| crystal | symmetry | system | functional | remark | result |
|---|---|---|---|---|---|
| gas-phase reaction Zr(NMe2)3(OtBu) → Zr(NMe2)3(OH) + Me2C=CH2 | - | - | ωB97M(2)//PBE0-D3(BJ) | not checked against measurements | ΔH‡ (298 K), one step 257.6 kJ mol⁻¹ |
| amorphous Si4O5N2 | - | one Ar atom, at one cell's lowest site, centred 2.71 Å from the nearest atom of the undisturbed glass, closest contact Ar to O 2.85 Å, at rest | r²SCAN+rVV10 | a learned potential made the glass | Bader effective charge of argon 0.00 e; displacement of the most displaced atom of the amorphous host 0.15 Å; deformation energy of the glass 0.05 eV |
| wurtzite aluminium nitride | P6_3mc | Zr–vacancy defect pair (Zr_Al–V_N), minimum-energy configuration at every charge state | DD-r²SCAN | not checked against measurements | P_min (q = -1, EF at VBM), lowest principal value of the elastic dipole tensor Pij (P > 0 for expansion) 2.4 eV; middle eigenvalue of the elastic dipole tensor, charge state -1, EF at the valence band maximum (positive for lattice expansion) 12.9 eV; elastic dipole tensor, max. principal value (q = -1, EF at VBM, > 0 for expansion) 17.5 eV |
| gaseous SiF3 | - | - | ωB97M-V//ωB97X-D3(BJ) | - | ground-state spin multiplicity 2 |
| surface reaction CHNH_ads → CNH_ads + H_ads on single-crystal Ir(111) | - | - | rev-vdW-DF2 | not checked against measurements | reaction energy at infinite separation of the adsorbed species 0.14 eV |
| the gas-phase dissociation AlMe2(AsH3)⁺ → AlMe2⁺ + AsH3 | - | - | ωB97M-V//ωB97X-D3(BJ) | not checked against measurements | E_diss at 0 K 1.09 eV |
| Ge substituting for one Pt atom at a depth of 1.0 Å in Si-terminated PtSi(011) | - | b < a < c setting, Ge relaxes off-site | BEEF-vdW on rescaled rev-vdW-DF2 geometries | the same calculation in rev-vdW-DF2 missed its lab check on pure metals | substitution energy E_sub (Ge on the Pt site, elemental solid reference states) 1.66 eV; E_seg (vs. equivalent site 4.0 Å deep, negative when this site is preferred) -1.43 eV |
| sinoite (disilicon dinitride oxide) | - | Rh-for-Si substitution | r2SCAN | - | Rh–O nearest-neighbour bond length for charge +1 1.82 Å; Rh dopant offset from the lattice site at q = +1 0.21 Å; Rh–O nearest-neighbour bond length for charge 0 1.91 Å; Rh dopant offset from the lattice site at q = 0 0.29 Å; Rh–N nearest-neighbour bond length for charge -3 2.04 Å; Rh dopant offset from the lattice site at q = -3 0.69 Å |
| interstitial H in amorphous In-Ga-Zn oxide (In:Ga:Zn = 5:1:6) | - | charge -1, as a hydroxyl whose O is bonded to Zn at 1.96 Å, Ga at 2.15 Å, In at 2.31 Å, with the next O 1.8 Å from H | r2SCAN | a learned potential made the glass; this method's wavenumbers just missed their lab check | ν_O-H (harmonic) 3221 cm⁻¹; interatomic distance of the O–H bond 0.991 Å; QB(H) 0.60 e |
| hydroxyl-covered monoclinic HfO2(-111) with OH densities of 2.3 nm⁻² (terminal) and 2.3 nm⁻² (bridging) | - | surface Hf atom (bonded to 6 O, and to Cl of the adsorbate; 1.8 Å below the adsorbate-free surface's top heavy atom) beside intact adsorbed AlMe2Cl, coverage = 0.76/nm2 | HSE06 ΔSCF on r²SCAN+rVV10 geometries | its lab check passed, but had no case like this; its calibration, in a metal, may not carry over; less sure for a transition metal in a compound | hafnium 4f7/2 ionisation energy referred to the adsorbate-free surface's vacuum level after calibration against a single measured line 21.44 eV |
| monoclinic HfO2(010) between TiN(001) electrodes with 3.7 more O per nm² | - | Hf atom (bonded to 1 N at 1.99 Å and 5 O at 2.04 to 2.36 Å; bonded to the added N; 3.0 Å into the monoclinic HfO2(010) from the electrode's outer plane) at interstitial N (1.7 Å into the monoclinic HfO2(010) from the electrode's outer plane) in a stack | LAK ΔSCF on r²SCAN geometries | atoms' shifts narrowly missed their lab check; one small model of the interface; includes a wider rearrangement of the stack; the oxide's binding energies are probably too high | Hf 4f BE shift vs. HfF4(g) (solid from EF, gas from E_vac) -9.06 eV |
| ring opening of cyclic C6* to a C6* chain on the Al-terminated RuAl(100) surface | - | chain-C6: a chain of bare carbon atoms, ring-C6: a ring of bare carbon atoms | rev-vdW-DF2 | - | breaking C–C bond length in the transition state 1.93 Å; transition-state imaginary-mode wavenumber with immobile slab atoms, sign dropped 421 cm⁻¹; net charge on the adsorbate at the saddle point (Bader partitioning) -3.37 e; zero-point energy contribution to the forward activation barrier -0.07 eV |